formula & symmetry & functional & result \\
\hline
UP2S6 & P42/m, tetragonal & r²SCAN+rVV10 & number of 6d electrons per uranium atom in filled states 2.3; number of 5f electrons per uranium atom in filled states 2.9; occupied U 5f band centre relative to the VBM -0.73 eV; number of 3p electrons per phosphorus atom in filled states 2.9; number of 3p electrons per sulfur atom in filled states 4.4; occupied S 3p band centre relative to the VBM -3.00 eV \\
Ba2YGeS5 & Cmc21, orthorhombic & r²SCAN+rVV10 & number of 5p electrons per barium atom in filled states 6.0; centre of gravity of the occupied Ba 5p states with respect to the Fermi energy -13.53 eV; number of 4d electrons per yttrium atom in filled states 1.7; number of 4s electrons per germanium atom in filled states 1.5; centre of gravity of the occupied Ge 4s states with respect to the Fermi energy -9.27 eV; number of 4p electrons per germanium atom in filled states 2.2 \\
La4IrPSe2 & P2/m, monoclinic & r²SCAN+rVV10 & number of 5d electrons per lanthanum atom in filled states 2.0; centre of gravity of the occupied La 5d states with respect to the Fermi energy -3.01 eV; number of 4f electrons per lanthanum atom in filled states 0.2; centre of gravity of the occupied La 4f states with respect to the Fermi energy -2.47 eV; number of 5d electrons per iridium atom in filled states 8.0; centre of gravity of the occupied Ir 5d states with respect to the Fermi energy -2.72 eV \\
Ce5Sn3 & P63/mcm & DFT-r2SCAN & number of 5p electrons per tin atom in filled states 2.9; centre of gravity of the occupied Sn 5p states with respect to the Fermi energy -1.56 eV \\